formula	symmetry	case	functional	remark	result
CoO₆TeZn₂	C2/c, No. 15	-	r²SCAN+U	-	average second-order on-site IFC of Zn atoms 177 N/m; average second-order on-site IFC of Co atoms 182 N/m; average second-order on-site IFC of Te atoms 713 N/m; average second-order on-site IFC of O atoms 234 N/m
AuLa	Pnma, No. 62	-	DFT (r2SCAN)	without LO-TO splitting	highest Γ-point phonon frequency 121 1/cm
Ca2Ga2SiO6(OH)2	I-42m	-	DFT (r2SCAN)	-	hole effective mass in the Fröhlich model 16 m_0; electron effective mass in the Fröhlich model 0.47 m_0
Sr2Zr3O8	C2/m	at 600 K	DFT (r2SCAN)	-	phonon frequency at which cumulative κ_lat reaches 50% of the total 57 1/cm; phonon frequency at which cumulative κ_lat reaches 90% of the total 169 1/cm